Computed values

Within LAK with a full core hole on r2SCAN geometries, an O atom (of a hydroxyl; neighbours Ga at 1.92 Å (which has 4 O), Zn at 2.16 Å (5 O); H at 0.975 Å; 0.97 Å from the defect) at interstitial H (charge +1; as a hydroxyl; nearest metals Ga at 2.3 Å, Zn at 2.4 Å, Zn at 2.6 Å, In at 2.8 Å and In at 2.8 Å) in amorphous-phase InGaZnO4 (1 eV broadening, energies calibrated against the measured ZnO peak) (remark: not checked against measurements; a learned potential made the glass; includes a lasting rearrangement of the glass) is found to have a peak cross-section of the O K-edge absorption (1st of 2 peaks) of 1.27 Mb and a peak cross-section of the O K-edge absorption (2nd of 2 peaks) of 0.54 Mb.